Calculated properties

Within hybrid DFT (HSE06), the (110) TlCuHfS₃ surface (space group Cmcm, orthorhombic) (film 3.5 angstroms in thickness) is found to have a calculated minimum direct energy gap of 1.221 eV.
A two-dimensional (2D) nanosheet of ordered PtSe₁.₅Te₀.₅ (space group Pm, monoclinic) (1L) was studied in HSE06+D3(BJ), where its calculated minimum direct energy gap equals 1.579 eV.
Within HISS, Na6AsBi (space group P-6m2) is found to have a calculated minimum direct energy gap of 0.571 eV.
Within HISS, the (010) surface of BiGaO3 (space group Pmc21) (5.9 Å film) is found to have a calculated minimum direct energy gap of 3.736 eV.
Within HSE06@PBE, calcium nitride bromide (space group R3̄m, rhombohedral) is found to have a calculated minimum direct energy gap of 3.758 eV.
Within hybrid DFT (HSE06), the (112̄0) barium hexafluorotitanate surface (space group R3̄m, rhombohedral) (film 11.1 angstroms in thickness) is found to have a calculated minimum direct energy gap of 6.638 eV.
A two-dimensional (2D) nanosheet of CaSb₂F₁₂ (space group P1̄, triclinic) (1L) was studied in MS1, where its calculated minimum direct energy gap equals 5.931 eV.
The (110) surface plane of altaite (lead(II) telluride) (film 13.7 angstroms in thickness) was studied in PBE0@PBE, where its calculated minimum direct energy gap equals 1.952 eV. Experiment gives bulk PbTe (rocksalt, Fm-3m) a smallest direct gap of 0.32 eV (300 K, direct).
Within hybrid DFT (HSE06), SrBe₂N₂ (space group I4/mcm, tetragonal) is found to have a calculated minimum direct energy gap of 3.187 eV.
Within OFR2, the (100) K₂NaSbO₄ surface (space group I4̄, tetragonal) (film 15.3 angstroms in thickness) is found to have a calculated minimum direct energy gap of 2.560 eV.
the (110) Cs₂ThH₂S₄ surface (space group P1̄, triclinic) (film 6.5 angstroms in thickness) was studied in hybrid DFT (HSE06), where its calculated minimum direct energy gap equals 3.470 eV.
the (101) rubidium hexachlorotellurate surface (space group I4/m, tetragonal) (film 5.9 angstroms in thickness) was studied in DFT-PBEsol, where its calculated minimum direct energy gap equals 2.965 eV.
the (112̄0) GaAl₄N₂As₃ surface (space group R3m, rhombohedral) (film 3.7 angstroms in thickness) was studied in hybrid DFT (HSE06) (remark: doubtful: the cells may differ in a second way, such as a distortion that only some of them made, so their differences needn't come from the stated change), where its calculated minimum direct energy gap equals 2.571 eV.
Within MVS, a sheet of TiSn2S6 (space group R-3) (1 layer) is found to have a calculated minimum direct energy gap of 1.160 eV.
Within HSEsol, a two-dimensional (2D) nanosheet of ordered ZrS₁.₅Se₀.₅ (space group Pmn2₁, orthorhombic) (1L) is found to have a calculated minimum direct energy gap of 1.609 eV.
A two-dimensional (2D) nanosheet of yttrium(III) bromide (space group R3̄, rhombohedral) (N = 2 layers) was studied in HSE06+D3(BJ), where its calculated minimum direct energy gap equals 5.299 eV and its hole eff. mass (directional harmonic avg.) equals 3.766 m_e.
Within TPSS, the (101) Ra₂TeH₂ surface (space group I4/mmm, tetragonal) (film 8.5 angstroms in thickness) is found to have a calculated minimum direct energy gap of 2.009 eV.
Mg2C3 (space group C2/m) was studied in HSE03, where its calculated minimum direct energy gap equals 2.933 eV.
the (100) Cs₂TlSb surface (space group Imm2, orthorhombic) (film 11.5 angstroms in thickness) was studied in HLE16, where its calculated minimum direct energy gap equals 0.557 eV.
the (100) tetragonal zircon bismuth orthovanadate surface (space group I4₁/amd, tetragonal) (film 3.7 angstroms in thickness) was studied in HISS+SOC, where its calculated minimum direct energy gap equals 4.813 eV.
the (100) KCO₂H surface (space group Cmcm, orthorhombic) (film 11.7 angstroms in thickness) was studied in HLE17, where its calculated minimum direct energy gap equals 5.306 eV.
Within LAK, lithium sulphide (space group P6₃/mmc, hexagonal) is found to have a calculated minimum direct energy gap of 4.698 eV.
The (010) surface of MgCu2SnSe4 (space group Pmn21) (14.0 Å film) was studied in HISS+SOC (remark: doubtful: the k-points may have missed a band edge, or a crossing of bands), where its calculated minimum direct energy gap equals 0.173 eV.
the (112̄0) Cd₂ZnSSe₂ surface (space group P3m1, trigonal) (film 4.1 angstroms in thickness) was studied in DFT (r2SCAN), where its calculated minimum direct energy gap equals 2.522 eV.